r2SCAN molecular dynamics gives one impact of a neutral 35 eV Ar atom on amorphous SiO2 with free OH at a surface density of 1.4 groups/nm² (incident along the normal, aimed at a point 0.1 Å from the highest Si atom, on a line that passes 1.28 Å from O at the top and 1.96 Å from H 0.1 Å above the top, slab at 0 K, depths below the host's highest atom, negative above it) (remark: one trajectory, not a mean; a learned potential made the glass) a distance from the projectile to the nearest atom at 1 fs of 3.33 Å, a distance from the projectile to the nearest atom at 6 fs of 2.74 Å, a distance from the projectile to the nearest atom at 11 fs of 2.20 Å, a distance from the projectile to the nearest atom at 16.3 fs of 1.83 Å, a distance from the projectile to the nearest atom at 22.5 fs of 1.55 Å and a distance from the projectile to the nearest atom at 24 fs of 1.50 Å.

HSE06+rVV10 on r2SCAN+rVV10 geometries predicts that one Nb atom on a free-standing 1H-MoS2 monolayer with a top-bottom S vacancy pair at the closest possible separation (remark: the same calculation in r2SCAN+rVV10 missed its lab check) has a binding energy at the most stable site, relative to the free atom (positive = bound) of 5.84 eV, a penetration transition-state energy vs. free atom of -2.43 eV, a lowest-energy-site energy with respect to an adatom on the pristine monolayer of -3.15 eV and a relative energy of the pass-through transition state (zero: adatom on pristine sheet) of 0.26 eV.

PBEsol on rescaled r2SCAN geometries predicts that N trapped at a vacancy of Ni in Ni3Si (Pm-3m) (N next to 5 Ni) (remark: not checked against measurements) has a binding energy Eb between the vacancy and the N interstitial (zero-point vibrations omitted, positive if binding is favourable) of 0.85 eV and a vacancy trap binding energy for the nitrogen interstitial (attraction positive, r2SCAN ZPVE included) of 0.86 eV.

scalar-relativistic MP2 predicts that the potassium–hafnium neutral-atom pair in isolation (ΔE = E_pair − ΣE_atom, lowest electronic state identified) (remark: not checked against measurements; lacks spin-orbit coupling, which matters here) has an interatomic potential energy U(r) at r = 1 Å of 141.0 eV, an interatomic potential energy U(r) at r = 1.1 Å of 92.90 eV, an interatomic potential energy U(r) at r = 1.2 Å of 62.81 eV, an interatomic potential energy U(r) at r = 1.3 Å of 43.09 eV, an interatomic potential energy U(r) at r = 1.4 Å of 29.94 eV and an interatomic potential energy U(r) at r = 1.5 Å of 20.77 eV.

B2GP-PLYP-D3(BJ)//ωB97X-D3(BJ) predicts that gaseous GeHMe (name: hydrido(methyl)germanium) (remark: not checked against measurements) has an IE_v of 8.74 eV, an adiabatic ionization energy (AIE) of 8.31 eV, a vertical electron affinity EA_v of 0.65 eV, an adiabatic electron affinity of 0.73 eV and an anion vertical electron detachment energy (VEDE) of 0.75 eV.

r2SCAN+rVV10 predicts that one Ne atom in hydrogenated amorphous carbon (a-C:H) with 36% H (modelled as C96H54) (at one cell's bottleneck, centred 1.65 Å from the nearest atom of the undisturbed glass, closest contact Ne to H 1.85 Å, at the transition state) (remark: the glass is a bond-switching model) has a Bader charge on Ne of -0.04 e, a greatest distance moved by any atom of the glass of 0.37 Å and an E_strain (glass) of 0.21 eV.

a collision-limit estimate on CCSD(T)//PBE0-D3(BJ) gives the gas-phase reaction WCl5(OiPr) → WCl5 + OiPr (remark: not checked against measurements; spin-orbit coupling is treated only roughly) an upper bound on log10(k∞/s⁻¹) at 200 °C of -13.1, an upper bound on log10(k∞/s⁻¹) at 300 °C of -7.5 and an upper bound on log10(k∞/s⁻¹) at 400 °C of -3.5.

r2SCAN+rVV10 gives a regular Si-Si bond site in the near-interface region of Si(001) with a nitrided SiO2 dielectric (1.2 Å into the Si from interface 1, total charge 0, reaction: Si-Si + H2O → Si-OH + H-Si) (remark: one path at one site in one model; not checked against measurements) an initial-state energy, EIS, with the lone neutral site and H2O in the gas phase as the energy zero of -0.60 eV, a TS energy referenced to the separated reactants, neutral site and gas-phase H2O of 1.43 eV and a relative energy of the final state (zero: separated neutral site and H2O gas molecule) of -0.02 eV.

r2SCAN+rVV10 on rescaled rev-vdW-DF2 geometries gives C in place of one Ti atom 2.8 Å below the Si/Ti-terminated C54-TiSi2(131) surface (axes a < b < c, C relaxes off the site) (remark: the same calculation in rev-vdW-DF2 missed its lab check on pure metals; metastable, as a structure with a displaced host atom lies over 1 eV lower) an energy cost of replacing one titanium atom by carbon, relative to gaseous CH4 less 2 H2 and to solid titanium of 6.42 eV and a segregation energy relative to the equivalent site 4.6 Å below the surface (negative if this site is favored) of -0.23 eV.

DFT (r2SCAN) gives interstitial B in 4H-SiC (P63mc) (net spin 1 μB at charge +2 and 0 μB at charge +1) (remark: other motions may carry the capture; such barriers missed their lab check, and real ones can be far lower) a Marcus electron-capture barrier, q = +2 of 0.42 eV.

PBE0-D3(BJ)//ωB97X-D3(BJ) gives the gas-phase dissociative ionization e⁻ + BH2(OEt) → BH2⁺ + OEt + 2 e⁻ (remark: not checked against measurements; a structure keeps a stray imaginary mode) a thermochemical threshold at 0 K of 14.20 eV.

r2SCAN ΔSCF predicts that a Ga atom (neighbours O at 1.81, 1.81 and 1.87 Å; H at 1.66 Å; nearest metal Zn at 3.03 Å; 1.66 Å from the defect) at an O vacancy holding one H (charge +1; as H on metal; the missing O was bonded to 2 In and 1 Ga; nearest metals Ga at 2.0 Å, In at 2.1 Å, In at 2.7 Å, Ga at 3.0 Å and Zn at 3.3 Å) in amorphous InGaZnO4 of low density (5.53 g/cm³) (remark: not checked against measurements; a learned potential made the glass; without the cell's charged background, about 0.2 eV higher per unit of positive charge) has a Ga 2p chemical shift in binding energy, referenced to the average of all Ga sites in the defect-free film of 0.15 eV.

PBE0-D3(BJ)/SMD//B3LYP-D4 gives the Si-Si bond-breaking attack of OH⁻(aq) on the Si(SiH3)2F-SiH3 cluster model of silicon (with 3 extra explicit water molecules and 1 M etchant, via an associative route) (remark: this method missed its lab check; rough, as its top isn't a saddle) a ΔG‡ at 25 °C (maximum rise in G from the reactants or any prior minimum) of 24.2 kJ mol⁻¹ and a log10 of the per-bond transition state theory rate in s⁻¹ at 25 °C in 1 M etchant of 8.5.

ωB97M-V/SMD//B3LYP-D4 gives the wet-etch step in which aqueous HF2⁻ breaks the Sc-N bond of the ScN cluster model Sc(OH)2(H2O)-NHSc(OH)2(H2O) (3 additional explicit waters, etchant concentration 1 mol/L, via initial coordination of the entering group to the metal) (remark: this method missed its lab check; includes the metal's uptake of water; the metal may hold too few waters; forms with a further bridge, which can be much lower, were left out) a ΔEel(separated reactants → reactant complex) of -176.6 kJ mol⁻¹, an electronic energy change from the separated reactants to the first transition state (forming the Sc-F bond) of -159.1 kJ mol⁻¹, an electronic energy ΔE of intermediate 1 (bond unbroken, new ligand other than H₂O on the metal centre) with respect to the free reactants of -210.0 kJ mol⁻¹, a ΔEel(TS2, Sc–F formation) vs. separated reactants of -164.7 kJ mol⁻¹, a second-intermediate electronic energy (bond not yet cleaved, incoming non-water group coordinated to the metal, zero at infinitely separated reactants) of -238.4 kJ mol⁻¹ and an electronic energy of TS3 (Sc–N bond cleavage and H transfer) relative to separated reactants of -181.9 kJ mol⁻¹.

DD-PBE0 on HSE06 geometries predicts that the point defect Ta_Hf in monoclinic hafnium dioxide (charge -1, spin 1, about C1 symmetry, nucleus: O with 3 Hf at 2.12 to 2.24 Å and 1 Ta at 2.21 Å, 2.21 Å from the atom with the most spin) has an isotropic ¹⁷O HFCC of 0.84 MHz, a ¹⁷O dipolar hyperfine coupling T (A∥ = a_iso + 2T) of -2.66 MHz, a ¹⁷O CQ of -1.01 MHz and a spin-up minus spin-down electron count in the atom's Voronoi cell of 0.073 electrons.

r2SCAN+rVV10 gives P21/c ZrO2 co-doped with 6.25% La and 3.12% Ge on the cation sublattice, charge-compensated by vacancies on 1.56% of O sites (cell and ions relaxed to zero stress, single Zr29La2GeO63 SQS cell) (remark: not checked against measurements) a relative energy with respect to the ferroelectric Pca2_1 phase of -13.7 meV per formula unit.

r2SCAN with semicore states gives an O atom (bonded to 1 In and 2 Ga at 1.85 to 2.16 Å) in In-Ga-Zn oxide (amorphous, 3:2:1 metal atomic ratio) (no defects, quench #2) (remark: such values missed their lab check; a learned potential made the glass) a ¹⁷O C_Q of -4.68 MHz.

r2SCAN on r2SCAN+rVV10 geometries gives a C atom (in C4H9O; bonded to 2 H and 2 C; one of 2 alike) of reacted butanal (turned into C4H9O (with H from the slab, on Si)) on H/Si0.5Ge0.5(100)-(2×1) with two H per dimer, one on each atom (adsorption density 0.82 nm⁻²) (remark: one random arrangement of the alloy; other products may be lower) a C Bader charge (ground state) of -0.02 e, a q_Bader(C) with the core hole (hole charge included) of -1.09 e, a core-hole-induced increase in the adsorbate's Bader electron count (overestimates CT) of 0.11 and a CLS_max − CLS_min for C 1s over like atoms (initial state) of 0.11 eV.

DFT-PBEsol predicts that the Σ27 (115)[1-10] symmetric tilt grain boundary in rock-salt HfN (remark: not checked against measurements) has an interfacial work of separation of 2.28 J/m².

RPBE predicts that N diffusion along the Σ7 (321)[-111] symmetric tilt grain boundary in fcc Rh (remark: the same calculation in r2SCAN missed its lab check) has a barrier to interstitial diffusion of N along [-111] of 0.69 eV and a barrier to interstitial diffusion of N along [1-45] of 0.83 eV.

HSE06 on r2SCAN geometries gives a single Mo interstitial in a-C:H with 36% H content (electron chemical potential at midgap) (remark: not checked against measurements; the glass is a bond-switching model; no lower charge was tried; an electronic state is unsure) a most stable charge state of 0.00 e.

ωB97X-D3(BJ) predicts that gaseous Htriaz⁻ (doublet, anion of: 1,3-diisopropyltriazene) (remark: more diffuse functions might bind the anion more; the ion is at best metastable) has a zero-point energy correction of 5.777 eV.

rev-vdW-DF2 gives an antiparallel bilayer of SnSe2 in AbC AcB stacking (at -2% biaxial strain, sites lettered from the bottom, anions in capitals) (remark: not checked against measurements; sensitive to the choice of valence shells) a van der Waals gap (distance between facing atomic planes) of 2.964 Å.

PBE0-D3(BJ)/SMD//B3LYP-D4 predicts that the aqueous cleavage of the B-O bond of B(OH)2-OPO(OH)2 (a cluster model of borophosphosilicate glass) by acid hydrolysis with H3O⁺ (3 further explicit waters, etchant at 1 mol/L, an alternative to the lowest path found, associative path) (remark: this method missed its lab check; probably too high, as the hydronium must stay beside the bond) has a ΔG‡ at 25 °C (maximum rise in G from the reactants or any prior minimum) of 42.1 kJ mol⁻¹.